DFT results

Mg$_3$GeN$_3$ in R-3, #148 by HLE17 → hole effective mass (harmonic mean over directions) 1.206 m_0
K$_2$GaAlO$_4$ in P2/m, #10 by LDA (remark: doubtful) → hole effective mass (harmonic mean over directions) 1.372 m_0